First-principles data

Sc2SiGeSe6 (space group R3) by rVV10 -> volume per atom 25.2 A^3/atom
hexagonal KBC (space group P6_3/mmc) by r2SCAN -> strong optical absorption onset E_onset at 10 μm⁻¹ 1.319 eV, optical reflectivity at a wavelength of 589 nm 27.75 %, n(589 nm) 2.206, extinction coefficient at 589 nm 1.391, n(193 nm) 1.984, extinction coefficient at 193 nm 0.910
SrYRu2Ge2 (space group P4mm) by HSE06 -> computed band gap Eg 0.00 eV
orthorhombic Zr3NbC2N2 (space group Cmmm) by PET-OMAD-S (machine-learned potential) -> K0 238 GPa
monoclinic InPd2F8 (space group C2/m), uniaxial strain ∥ [010]: -1% by HISS -> volume per atom 13.9 A^3/atom
rhombohedral Si5CGe4 (space group R3m), uniaxial strain ∥ [0001]: -3% by r2SCAN -> minimum optical phonon frequency ω_min at the Γ point (imaginary modes negative) 63.87 cm^-1
LaAsO4 (space group I41/amd) by r2SCAN -> enthalpy of formation -2.60 eV/atom [expt.: LaAsO4 (P21/c): formation enthalpy = -1556.9 kJ/mol (298 K)]
trigonal Au2Ca2PSb (space group P3m1), at 4 GPa by r2SCAN -> DOS near EF (about ±0.2 eV) 0.070 states/eV per atom
monoclinic MnMg2I6 (space group C2/m), at the lattice parameters of Mg2CaI6 by r²SCAN+rVV10 -> total magnetic moment per atom 0.56 μ_B/atom
monoclinic W2VN3 (space group Cm) by HSE06 -> DOS near EF (about ±0.2 eV) 0.440 states/eV per atom
hexagonal Co3Ir3CrV (space group P-6m2) by r2SCAN (remark: doubtful) -> computed band gap Eg 0.00 eV
yuanjiangite (SnAu), (0001) biaxial strain, ε = -1.2% by HSE06 -> minimum optical phonon frequency ω_min at the Γ point (imaginary modes negative) 56.95 cm^-1
monoclinic MnAgO2 (space group C2/m), (100) biaxial strain, ε = +2% by HISS (remark: not the ground state) -> volume per atom 12.8 A^3/atom
tetragonal Na4Rb3CsSe2Te2 (space group I4mm) by PBEsol -> orientationally averaged effective hole mass (harmonic average) 0.989 m_e, G_VRH 9.72 GPa, Young's modulus (Voigt–Reuss–Hill average) 24.83 GPa, highest zone-center phonon frequency of the computed cell 202.8 cm^-1, excess enthalpy over a mechanical mixture of P4mm Rb2Na2SeTe and P4mm Cs2Na2SeTe 0.543 meV per atom, Voigt-Reuss-Hill Poisson ratio ν_VRH 0.278
orthorhombic Al2NiRh (space group Cmmm) by HSE06 (remark: doubtful: it relaxed to a cell whose proportions differ from the given one's by over 8%) -> enthalpy of formation -1.00 eV/atom
Ti2RhZn (space group Fm-3m) by optPBE-vdW -> enthalpy of formation -0.41 eV/atom